Q: What does rev-vdW-DF2 give for N adlayer on the Si-terminated NiSi₂(111) surface (A = 1.15 nm²) (remark: not checked against measurements)?
A: The mean reaction energy per adsorbate for forming the adlayer from N₂(g), at 0.9 nm⁻² is 0.54 eV.

Task: estimate the rev-vdW-DF2 result for an adlayer of Cp on Si-terminated hexagonal MoSi2(10-11) (1.78 nm² cell) (remark: not checked against measurements; lies above a mixture of thinner and denser layers in rev-vdW-DF2).
Answer: E_f per adsorbate at 1.1 nm⁻² (average, referenced to CH₄(g) and H₂(g)) 5.49 eV

Task: estimate the RPBE//rev-vdW-DF2 result for SiH on Ru(0001) (A = 1.02 nm²).
Answer: E_f per adsorbate at 14.7 nm⁻² (average, referenced to SiH₄(g) and H₂(g)) -0.72 eV and E_f per adsorbate at 15.7 nm⁻² (average, referenced to SiH₄(g) and H₂(g)) -0.58 eV

Q: What does r²SCAN+rVV10//rev-vdW-DF2 give for the SiCl(ads) layer on C49-TiSi₂(021) (Si-term., a < c < b) (A = 1.36 nm²) (remark: not checked against measurements; the surface itself rearranges)?
A: The mean formation energy per adsorbate at 5.2 per nm², referenced to SiH₄(g), HCl(g) and H₂(g) is -1.35 eV and the mean formation energy per adsorbate at 8.1 per nm², referenced to SiH₄(g), HCl(g) and H₂(g) is -1.22 eV.

Task: estimate the optB88-vdW//rev-vdW-DF2 result for an atomic oxygen overlayer on the silicon-terminated (210) face of HfSi (unit cell with b < c < a) (A = 1.07 nm²) (remark: not checked against measurements).
Answer: mean reaction energy per adsorbate for forming the adlayer from O₂(g), at 13.1 nm⁻² -4.06 eV and mean reaction energy per adsorbate for forming the adlayer from O₂(g), at 15.0 nm⁻² -4.03 eV

Task: estimate the optB88-vdW//rev-vdW-DF2 result for CN on Co(0001) (A = 0.85 nm²) (remark: not checked against measurements; at best metastable in rev-vdW-DF2).
Answer: mean formation energy per adsorbate at 10.6 per nm², referenced to CH₄(g), NH₃(g) and H₂(g) 2.71 eV and mean formation energy per adsorbate at 11.8 per nm², referenced to CH₄(g), NH₃(g) and H₂(g) 2.88 eV

Task: estimate the optB88-vdW//rev-vdW-DF2 result for Cp/Si-terminated CoSi₂(111) (A = 1.49 nm²) (remark: not checked against measurements; a forced packing, past saturation).
Answer: E_f per adsorbate at 6.1 nm⁻² (average, referenced to CH₄(g) and H₂(g)) 6.34 eV

Task: estimate the r²SCAN+rVV10//rev-vdW-DF2 result for Si-terminated IrSi(011) bearing a N(CH₃)₂ adlayer (axes b < a < c) (A = 1.57 nm²) (remark: not checked against measurements).
Answer: mean formation energy per adsorbate at 0.6 per nm², referenced to CH₄(g), NH₃(g) and H₂(g) 0.83 eV, mean formation energy per adsorbate at 1.3 per nm², referenced to CH₄(g), NH₃(g) and H₂(g) 0.85 eV, mean formation energy per adsorbate at 1.9 per nm², referenced to CH₄(g), NH₃(g) and H₂(g) 0.84 eV, mean formation energy per adsorbate at 2.5 per nm², referenced to CH₄(g), NH₃(g) and H₂(g) 0.84 eV, mean formation energy per adsorbate at 3.2 per nm², referenced to CH₄(g), NH₃(g) and H₂(g) 0.85 eV and mean formation energy per adsorbate at 3.8 per nm², referenced to CH₄(g), NH₃(g) and H₂(g) 0.87 eV

Task: estimate the optB88-vdW//rev-vdW-DF2 result for a layer of C adatoms on NiSi(010) with Ni/Si termination (lattice constants b < a < c) (A = 1.16 nm²) (remark: not checked against measurements; the surface itself rearranges).
Answer: E_f per adsorbate at 8.7 nm⁻² (average, referenced to CH₄(g) and H₂(g)) 2.28 eV, E_f per adsorbate at 10.4 nm⁻² (average, referenced to CH₄(g) and H₂(g)) 2.36 eV and E_f per adsorbate at 11.3 nm⁻² (average, referenced to CH₄(g) and H₂(g)) 2.43 eV

Task: estimate the RPBE//rev-vdW-DF2 result for an atomic chlorine overlayer on the silicon-terminated (210) face of TiSi (unit cell with b < c < a) (A = 0.97 nm²) (remark: not checked against measurements; at best metastable in rev-vdW-DF2).
Answer: mean reaction energy per adsorbate for forming the adlayer from Cl₂(g), at 12.3 nm⁻² -0.97 eV

Q: What does optB88-vdW//rev-vdW-DF2 give for NH on Mo(111) (A = 1.2 nm²) (remark: the surface itself rearranges; at best metastable in rev-vdW-DF2)?
A: The E_f per adsorbate at 15.0 nm⁻² (average, referenced to NH₃(g) and H₂(g)) is -0.48 eV.

Q: What does r²SCAN+rVV10//rev-vdW-DF2 give for CN on Ni(111) (A = 0.85 nm²) (remark: not checked against measurements; its magnetic state may differ from rev-vdW-DF2's)?
A: The mean formation energy per adsorbate at 11.8 per nm², referenced to CH₄(g), NH₃(g) and H₂(g) is 3.31 eV.

Q: What does RPBE//rev-vdW-DF2 give for atomic Cl adlayer on Ir(111) (A = 1.03 nm²)?
A: The mean reaction energy per adsorbate for forming the adlayer from Cl₂(g), at 9.7 nm⁻² is -0.90 eV, the mean reaction energy per adsorbate for forming the adlayer from Cl₂(g), at 10.7 nm⁻² is -0.77 eV, the mean reaction energy per adsorbate for forming the adlayer from Cl₂(g), at 11.6 nm⁻² is -0.66 eV and the mean reaction energy per adsorbate for forming the adlayer from Cl₂(g), at 15.5 nm⁻² is -0.08 eV.